Calculated properties

PBEsol predicts that the C_N defect (next to 1 Mg, 2 Sc and 1 Sn) in SnScMgN₃ [Cc, No. 9] (1 in 24) (remark: doubtful) has a calculated width of the largest electronic gap close to E_F of 1.385 eV.